- YAgGe2 (P21/m): DFT (r2SCAN) colour CIELAB (L*) 79, colour CIELAB (a*) -2, colour CIELAB (b*) 0.00, colour CIELAB (C*) 2
- SrAg9Zn3 (C2/m): DFT (r2SCAN) colour CIELAB (L*) 92, colour CIELAB (a*) -1, colour CIELAB (b*) 4, colour CIELAB (C*) 4
- K2InSb (Pbcm): r²SCAN+rVV10 colour CIELAB (L*) 68, colour CIELAB (a*) -2, colour CIELAB (b*) -4, colour CIELAB (C*) 5
- BaLa2Ni4Ga2 (C2/m): DFT (r2SCAN) colour CIELAB (L*) 77, colour CIELAB (a*) 1, colour CIELAB (b*) 0.00, colour CIELAB (C*) 1
- Ti3MoCo2 (P4/mmm): DFT (r2SCAN) colour CIELAB (L*) 79, colour CIELAB (a*) 1, colour CIELAB (b*) -1, colour CIELAB (C*) 1
- Ca3Pd2Zn4 (C2/m): DFT (r2SCAN) colour CIELAB (L*) 87, colour CIELAB (a*) -4, colour CIELAB (b*) 9, colour CIELAB (C*) 9
- Tm2CdGe2 (P4/mbm): DFT (r2SCAN) colour CIELAB (L*) 75, colour CIELAB (a*) -1, colour CIELAB (b*) -2, colour CIELAB (C*) 2
- La2CoInGa (P4/mmm): DFT (r2SCAN) colour CIELAB (L*) 78, colour CIELAB (a*) -2, colour CIELAB (b*) -2, colour CIELAB (C*) 3
- C15 ZrV2 (Fd-3m): DFT (r2SCAN) colour CIELAB (L*) 83, colour CIELAB (a*) 1, colour CIELAB (b*) 1, colour CIELAB (C*) 2
- LaNb2Al4 (I4/mmm): DFT (r2SCAN) colour CIELAB (L*) 77, colour CIELAB (a*) -2, colour CIELAB (b*) -5, colour CIELAB (C*) 6
- RhIn6Bi2 (P-62m): r²SCAN+rVV10 colour CIELAB (L*) 88, colour CIELAB (a*) -3, colour CIELAB (b*) 4, colour CIELAB (C*) 5
- Sr2Zn3Ga5 (P-4m2): DFT (r2SCAN) colour CIELAB (L*) 81, colour CIELAB (a*) 1, colour CIELAB (b*) 1, colour CIELAB (C*) 2
- MgAg9Ga2 (P4/mmm): DFT (r2SCAN) colour CIELAB (L*) 94, colour CIELAB (a*) -2, colour CIELAB (b*) 19, colour CIELAB (C*) 19
- MnAuAl2 (P4/mmm): DFT (r2SCAN) colour CIELAB (L*) 82, colour CIELAB (a*) 2, colour CIELAB (b*) 1, colour CIELAB (C*) 2
- Mg4Pt2InGa (P-6m2): DFT (r2SCAN) colour CIELAB (L*) 79, colour CIELAB (a*) -6, colour CIELAB (b*) 6, colour CIELAB (C*) 8
- Y5Bi (Cmmm): DFT (r2SCAN) colour CIELAB (L*) 74, colour CIELAB (a*) 3, colour CIELAB (b*) 0.00, colour CIELAB (C*) 3
- Zr2NbIn (P4/mmm): DFT (r2SCAN) colour CIELAB (L*) 80, colour CIELAB (a*) 1, colour CIELAB (b*) 1, colour CIELAB (C*) 2
- LaNiZn2Ga (Imm2): DFT (r2SCAN) colour CIELAB (L*) 78, colour CIELAB (a*) 6, colour CIELAB (b*) -3, colour CIELAB (C*) 6
- Pd6PtAg5 (Immm): DFT (r2SCAN) colour CIELAB (L*) 82, colour CIELAB (a*) 0.00, colour CIELAB (b*) 6, colour CIELAB (C*) 6
- Nb2PdPt3 (Pmm2): DFT (r2SCAN) colour CIELAB (L*) 78, colour CIELAB (a*) 1, colour CIELAB (b*) 0.00, colour CIELAB (C*) 1
- Sc4AuSnN2 (P-6m2): DFT (r2SCAN) colour CIELAB (L*) 73, colour CIELAB (a*) 3, colour CIELAB (b*) 8, colour CIELAB (C*) 8
- Cu2SnTe4 (I-42m): r²SCAN+rVV10 colour CIELAB (L*) 55, colour CIELAB (a*) 3, colour CIELAB (b*) -11, colour CIELAB (C*) 12
- MoRh5In4 (P4/mmm): DFT (r2SCAN) colour CIELAB (L*) 78, colour CIELAB (a*) 0.00, colour CIELAB (b*) 6, colour CIELAB (C*) 6
- Cu3Ag (Cmmm): DFT (r2SCAN) colour CIELAB (L*) 86, colour CIELAB (a*) 1, colour CIELAB (b*) 10, colour CIELAB (C*) 10
- MgSi (P21/m): DFT (r2SCAN) colour CIELAB (L*) 77, colour CIELAB (a*) -1, colour CIELAB (b*) -5, colour CIELAB (C*) 5
- BaAu2Ge2 (I4/mmm): DFT (r2SCAN) colour CIELAB (L*) 79, colour CIELAB (a*) 2, colour CIELAB (b*) 3, colour CIELAB (C*) 4
- RuRh3Zn2 (P4/mmm): DFT (r2SCAN) colour CIELAB (L*) 87, colour CIELAB (a*) 0.00, colour CIELAB (b*) 1, colour CIELAB (C*) 1
- ScCoNiAl (F-43m): DFT (r2SCAN) colour CIELAB (L*) 76, colour CIELAB (a*) 0.00, colour CIELAB (b*) 7, colour CIELAB (C*) 7
- BaMg4In2 (P42/mnm): DFT (r2SCAN) colour CIELAB (L*) 86, colour CIELAB (a*) 0.00, colour CIELAB (b*) 0.00, colour CIELAB (C*) 1
- Mg2In5Ga (Cmcm): DFT (r2SCAN) colour CIELAB (L*) 95, colour CIELAB (a*) 0.00, colour CIELAB (b*) 0.00, colour CIELAB (C*) 0.00
- Mg2Ir (I4/mmm): DFT (r2SCAN) colour CIELAB (L*) 76, colour CIELAB (a*) 1, colour CIELAB (b*) 6, colour CIELAB (C*) 6
- ordered Mg0.5Zn0.5Zr (P4mm): DFT (r2SCAN) colour CIELAB (L*) 80, colour CIELAB (a*) 2, colour CIELAB (b*) 1, colour CIELAB (C*) 2